Calculated properties

Compound, Space group, Case, Functional, "Coherence fraction κC/κL at room temperature (MLIP, BTE, one element's mass changed) [%]", "Relative contribution of four-phonon processes to the scattering of heat-carrying modes at room temperature, from the Boltzmann transport equation with a machine-learned potential and one element's atomic mass modified [%]", "Λ50 at room temperature (phonon BTE, MLIP, mass of one element changed) [nm]", "a-axis lattice thermal conductivity at room temperature (BTE, machine-learned potential, atomic mass of one element modified) [W/m·K]", Lattice thermal conductivity along the b axis at room temperature from the Boltzmann transport equation using a machine-learning potential with the atomic mass of one element changed [W/m·K], "Phonon thermal conductivity in the c direction at room temperature from the Boltzmann transport equation using a machine-learned interatomic potential, with one element's mass altered [W/m·K]"
Zn2PN3, Cmc2_1, "temperature: 300, mass of: Zn, mass: 24.3", "Boltzmann equation in PET-MAD, on a structure that the potential relaxed and DFT didn't, with Zn's mass set to 24.3", 0.78, 3.1, 177.2, 39.04, 41.88, 47.19
Cd4HgTe5, I-4, "temperature: 300, mass of: Hg, mass: 112.4", "Boltzmann equation in PET-MAD, on a structure that the potential relaxed and DFT didn't, with Hg's mass set to 112.4", 4.87, 35.9, 139.1, 2.96, 2.96, 2.56